Calculations on a F atom occupying an O lattice site (4-fold site) in Ba2Sc2O5 [#8] (1-in-20 replacement) with r²SCAN yield a net spin moment of the cell of 1 μB and a largest spin moment on one atom of 0.065 μB.
Calculations on Hf3Rh2NiGa3 (10-10) [#189] (12.3 Å thick layer) with SOGGA (remark: doubtful: it includes the strain energy of another functional's geometry) yield a surface energy of 2.42 J/m2.